triclinic Rb<sub>4</sub>CmF<sub>10</sub> in P-1 was studied in r2SCAN, where its mean atomic volume equals 19.8 Å^3/atom.
triclinic Cr<sub>3</sub>Mg<sub>2</sub>O<sub>8</sub> in P-1 was studied in r²SCAN+U, where its stiffness matrix element C<sub>45</sub> equals 2.9 GPa, its stiffness matrix element C<sub>46</sub> equals 0.6 GPa and its stiffness matrix element C<sub>56</sub> equals -14.8 GPa.
Within r2SCAN, tetragonal CaPd<sub>6</sub>Sb in P4/mmm is found to have a partial DOS of Ca 3d states at E<sub>F</sub> per eV and Ca atom of 0.15, a partial DOS of Pd 4d states at E<sub>F</sub> per eV and Pd atom of 0.31, a partial DOS of Sb 5s states at E<sub>F</sub> per eV and Sb atom of 0.041 and a partial DOS of Sb 5p states at E<sub>F</sub> per eV and Sb atom of 0.43.
Within r²SCAN+rVV10 shifted to the HSE06 gap, orthorhombic Ca<sub>2</sub>FSb in Cmce is found to have an a-axis refractive index at 589 nm of 3.31, a real part of the refractive index for E ∥ b at 589 nm of 2.80 and a n (E ∥ c, λ = 589 nm) of 3.45.